When an O atom (bonded to 1 In, 2 Ga and 1 Zn; 2.47 Å from the defect) at an O vacancy with one H 2.6 Å away (charge -1; as H on metal; the missing O was bonded to 1 In, 1 Ga and 1 Zn; the metals nearest to the vacant site are In at 1.5 Å, Ga at 1.6 Å, Ga at 2.6 Å, Ga at 3.5 Å and Ga at 3.6 Å) in amorphous InGaZnO4 is calculated with LAK on r²SCAN geometries (remark: such values missed their lab check; a learned potential made the glass; the structure isn't a minimum in HSE06; metals trap two of the electrons, and in HSE06 such forms are almost never as stable as charge +1), the ¹⁷O quadrupole coupling constant (C_Q) is 1.84 MHz.

When an O atom (bonded to 2 Ga; 3.14 Å from the defect) at an O vacancy (charge 0; the missing O was bonded to 1 In and 2 Zn; nearest metals Zn at 1.6 Å, In at 1.6 Å, Zn at 1.9 Å, Ga at 3.4 Å and Ga at 3.6 Å) in amorphous InGaZnO_x (In/Ga/Zn molar ratio 1/2/1) is calculated with r²SCAN (remark: such values missed their lab check; a learned potential made the glass), the ¹⁷O quadrupole coupling constant (C_Q) is 4.10 MHz and the EFG tensor asymmetry is 0.80.

We ran LAK on r²SCAN geometries on an O atom (bonded to 2 In, 1 Ga and 1 Zn at 1.94 to 2.20 Å) in amorphous In-Ga-Zn oxide (In:Ga:Zn = 3:2:1) (defect-free, quenched sample 3) (remark: such values missed their lab check; a learned potential made the glass) and found that its ¹⁷O quadrupole coupling constant (C_Q) is -2.70 MHz.

We ran r²SCAN with semicore states on an O atom (bonded to 1 In, 2 Ga and 1 Zn at 1.98 to 2.22 Å) in amorphous In-Ga-Zn oxide (In:Ga:Zn = 1:4:1) (defect-free, quenched sample 4) (remark: such values missed their lab check; a learned potential made the glass) and found that its ¹⁷O quadrupole coupling constant (C_Q) is 3.29 MHz.

When an O atom (bonded to 1 Ga and 2 Zn; 3.16 Å from the defect) at an O vacancy (charge +2; the missing O was bonded to 2 In and 2 Zn; nearest metals Zn at 2.2 Å, Zn at 2.2 Å, Ga at 2.7 Å, In at 2.8 Å and In at 2.9 Å) in amorphous InGaZnO_x (In/Ga/Zn molar ratio 1/1/4) is calculated with HSE06 on r²SCAN geometries (remark: such values missed their lab check; a learned potential made the glass), the ¹⁷O quadrupole coupling constant (C_Q) is 5.46 MHz.

When an O atom (bonded to 3 In; 2.69 Å from the defect) at an O vacancy with one H 2.5 Å away (charge -1; as H on metal; the missing O was bonded to 3 In; the metals nearest to the vacant site are In at 1.7 Å, In at 2.0 Å, In at 2.5 Å, In at 3.3 Å and In at 4.0 Å) in amorphous In2O3 is calculated with HSE06 on r²SCAN geometries (remark: such values missed their lab check; a learned potential made the glass; it may ionize in a larger cell; metals trap two of the electrons, and in HSE06 such forms are almost never as stable as charge +1), the ¹⁷O quadrupole coupling constant (C_Q) is 4.02 MHz.

When an O atom (bonded to 4 Zn; 3.33 Å from the defect) at an O vacancy (charge +2; the missing O was bonded to 1 Ga and 3 Zn; nearest metals Zn at 2.3 Å, Zn at 2.4 Å, Zn at 2.6 Å, Ga at 3.0 Å and Zn at 3.4 Å) in amorphous InGaZnO_x (In/Ga/Zn molar ratio 2/1/3) is calculated with LAK on r²SCAN geometries (remark: such values missed their lab check; a learned potential made the glass), the ¹⁷O quadrupole coupling constant (C_Q) is 3.89 MHz.

We ran r²SCAN on an O atom (bonded to 2 In and 1 Ga; 3.03 Å from the defect) at interstitial H (charge +1; as a hydroxyl; nearest metals Ga at 2.5 Å, In at 2.6 Å, In at 2.6 Å, In at 2.8 Å and Zn at 3.2 Å) in amorphous InGaZnO_x (In/Ga/Zn molar ratio 2/3/1) (remark: such values missed their lab check; a learned potential made the glass; includes a lasting rearrangement of the glass) and found that its ¹⁷O quadrupole coupling constant (C_Q) is 3.95 MHz and its EFG tensor asymmetry is 0.12.

We ran LAK on r²SCAN geometries on an O atom (bonded to 3 In at 2.06 to 2.13 Å) in non-crystalline In-Ga oxide of metal composition In:Ga = 3:1 (defect-free quenched configuration #6) (remark: such values missed their lab check; a learned potential made the glass) and found that its ¹⁷O quadrupole coupling constant (C_Q) is 4.25 MHz.

We ran r²SCAN on an O atom (bonded to 2 In and 1 Zn; to 3 In and 1 Zn without the defect; 2.73 Å from the defect) at an O vacancy (charge +2; the missing O was bonded to 4 In; nearest metals In at 2.0 Å, In at 2.5 Å, In at 2.9 Å, In at 3.0 Å and Zn at 3.2 Å) in non-crystalline In-Zn oxide of metal composition In:Zn = 5:1 (remark: such values missed their lab check; a learned potential made the glass; includes a lasting rearrangement of the glass) and found that its ¹⁷O quadrupole coupling constant (C_Q) is 3.39 MHz and its EFG tensor asymmetry is 0.42.

We ran r²SCAN on an O atom (bonded to 1 In and 3 Zn; 3.72 Å from the defect) at an O vacancy (charge +2; the missing O was bonded to 1 In and 3 Zn; nearest metals Zn at 2.1 Å, Zn at 2.3 Å, In at 2.6 Å, Zn at 2.9 Å and Zn at 2.9 Å) in non-crystalline In-Zn oxide of metal composition In:Zn = 1:2 (remark: such values missed their lab check; a learned potential made the glass; the sign means little, as η is near 1) and found that its ¹⁷O quadrupole coupling constant (C_Q) is -2.21 MHz and its EFG tensor asymmetry is 0.93.

When an O atom (bonded to 2 Ga and 1 Zn; 2.77 Å from the defect) at interstitial H (charge -1; as a hydroxyl; nearest metals Zn at 2.3 Å, Ga at 2.4 Å, Zn at 2.9 Å, Ga at 2.9 Å and Ga at 3.1 Å) in non-crystalline Ga-Zn oxide of metal composition Ga:Zn = 2:1 is calculated with r²SCAN (remark: such values missed their lab check; a learned potential made the glass; metals trap two of the electrons; includes a lasting rearrangement of the glass), the ¹⁷O quadrupole coupling constant (C_Q) is 5.06 MHz and the EFG tensor asymmetry is 0.77.